Computed values

1. rhombohedral Rb4LiPa3S8 (R-3m): r2SCAN+rVV10 formation energy per atom -1.73 eV atom⁻¹
2. Mn2FeRu (F-43m): r2SCAN V/N 13.6 Å^3/atom
3. Pd2RhTe4 (C2/m): r2SCAN formation energy per atom -0.37 eV atom⁻¹
4. tetragonal Sr4SbAsO (I4mm): r2SCAN+rVV10 Pugh ratio (K/G) 1.49, P-wave velocity VP 4.38 km/s, shear-wave speed cs 2.61 km/s, average sound velocity 2.89 km/s, ΘD 280 K, lower limit of lattice thermal conductivity 0.57 W m-1 K-1
5. orthorhombic Ti3WIr2 (Cmmm): r2SCAN 3d orbital population per Ti atom (occupied states) 2.8, DOS-weighted average of E − EF over occupied Ti 3d states -2.64 eV, 5d orbital population per W atom (occupied states) 5.2, DOS-weighted average of E − EF over occupied W 5d states -2.11 eV, 5d orbital population per Ir atom (occupied states) 7.9, DOS-weighted average of E − EF over occupied Ir 5d states -3.87 eV
6. hexagonal RhSn (P63/mmc): r2SCAN density of states at the Fermi level with spin-orbit coupling 0.36 per eV per atom
7. monoclinic Rb3PmSm2S6 (C2/m): r2SCAN+rVV10 mean atoms-in-molecules (AIM) charge on Rb 0.80 e, mean atoms-in-molecules (AIM) charge on Pm 1.96 e, mean atoms-in-molecules (AIM) charge on Sm 1.96 e, mean atoms-in-molecules (AIM) charge on S -1.38 e
8. CoPd2Pt5 (Fmmm): r2SCAN density of states at the Fermi level with spin-orbit coupling 1.04 per eV per atom
9. Ni12ZnSb3 (P4/mmm): r2SCAN mean Ni Bader volume 11.3 Å^3, mean Zn Bader volume 10.7 Å^3, mean Sb Bader volume 16.0 Å^3
10. monoclinic LiFeP2O7 (P21): r2SCAN+U mean Li Bader volume 3.5 Å^3, mean Fe Bader volume 7.5 Å^3, mean P Bader volume 2.8 Å^3, mean O Bader volume 15.9 Å^3
11. hexagonal La3Ni2IrZn3 (P-62m), 193Ir Mössbauer spectrum: r2SCAN iridium isomer shift referenced to metallic iridium 1.12 mm/s
12. HfAuZn (P-62m): r2SCAN abs(CQ) for Zn 6.56 MHz, highest zero-field quadrupole resonance frequency of the Zn nuclei 1.75 MHz